First-principles data

At the HSE06 level, triclinic H2 N1 O3 Rb3 Sn1 (P-1) shows a calculated lowest direct bandgap of 4.09 eV. At the r2SCAN+rVV10 level, monoclinic Ho5 Pb1 Te5 (C2/m) shows an average volume per atom of 30.9 Å³/atom.